Calculated properties

Formula  Space group  Case  Method  Remark  Result
BaNiSe2  R-3m  As substituting for Se, 1 in 16  DFT-PBEsol  -  lattice constant a 4.096 Å; lattice constant c 19.27 Å; mean distance from the doped site to its 3 nearest neighbours 2.431 Å; change in volume per atom -0.635 %
rhombohedral Sn$_{2}$CGe  R3m  -  DFT (LDA)  -  density of states within about 0.2 eV of the Fermi level 0.170 states/eV per atom; mean Fermi velocity 4.508 10⁵ m/s
monoclinic In$_{4}$Te$_{2}$SeS  Cm  isolated sheet, 2 layers  HSE06@PBE  doubtful  electron affinity 4.1 eV
MgHgTe2  R3m  (11-20) surface, 4.6 Å film  HSE06@PBE  -  computed band gap 2.6 eV
InTe-II  -  chlorine atom occupying a tellurium lattice site, 1 in 16  DFT-PBE  -  substitution energy -0.6 eV
TaVTeSe7  P1  -  DFT-PBE  -  volume 23 Å³/atom
fluorite-type PbF$_{2}$(1 1 1)  -  6.9 Å film  DFT-PBE  -  ionization energy 6.6 eV
hexagonal FeTe(10$\bar{1}$0)  P6$_{3}$/mmc  3.6 Å film  DFT (LDA)  doubtful: it includes the strain energy of another functional's geometry  surface energy 1.0 J/m2
half-Heusler NiZnSb(1 1 0)  -  6.2 Å film  DFT-PBE  -  work function 4.4 eV
cubic ZnN$_{2}$O$_{6}$  Pa$\bar{3}$  gold atom occupying a zinc lattice site, 1 in 4  RPBE  -  net spin moment of the cell 1 μB; largest spin moment on one atom 0.497 μB
fcc Au(1 1 0)  -  8.7 Å film  PW91  -  density of states within about 0.2 eV of the Fermi level 0.320 states/eV per atom
orthorhombic PtPdGe$_{2}$(0 1 0)  Pmn2$_{1}$  11.4 Å film  DFT-PBE  -  work function 4.6 eV
Ta2O5  Pmmn  (010) surface, 19.7 Å film  DFT-PBE  -  surface energy 0.6 J/m2
VReSeS$_{3}$  -  isolated sheet  DFT-PBE  -  energy of mixing from VReS4 and VReSe4 as such sheets 2.149 meV/atom
monoclinic Fe$_{5}$Ni$_{2}$(1 0 0)  C2/m  12.2 Å film  PET-OMat-S (machine-learned potential)  -  surface energy 2.3 J/m2
trigonal ScAlN$_{2}$  P3m1  oxygen atom occupying a nitrogen lattice site (next to 1 Al and 3 Sc), 1 in 18  DFT-PBEsol  -  substitution energy -1.8 eV
CoB  Pnma  (001) surface, 7.8 Å film  DFT (LDA)  -  work function 5.4 eV
RbFe2Bi2  I4/mmm  (101) surface, 3.5 Å film  DFT-PBEsol  -  net moment 1.0 μB/atom
trigonal NiPtSi  P31m  arsenic atom occupying a silicon lattice site (next to 6 Ni and 3 Pt), 1 in 9  DFT-PBEsol  -  density of states within about 0.4 eV of the Fermi level 0.243 states/eV per atom
rhombohedral Zn$_{2}$SSe(11$\bar{2}$0)  R3m  4.0 Å film  MACE-MPA-0 (machine-learned potential)  -  surface energy 0.3 J/m2
trigonal Cd$_{4}$MgZnSe$_{2}$Te$_{4}$  P3m1  -  HSE06@PBE  -  computed band gap 1.3 eV
rhombohedral InAlAsSb(11$\bar{2}$0)  R3m  4.3 Å film  revPBE+D3  -  computed smallest direct gap 1.677 eV
trigonal Hf$_{2}$S$_{2}$TeSe  P3m1  neutral selenium-on-tellurium antisite defect (site 1 of 2), 36-atom cell  DFT (LDA)  doubtful  density of states within about 0.4 eV of the Fermi level 0.157 states/eV per atom
triclinic Ga$_{4}$Al$_{4}$P$_{5}$As$_{3}$  P1  -  DFT-PBE  -  lattice constant a 3.957 Å; lattice constant b 6.847 Å; lattice constant c 13.11 Å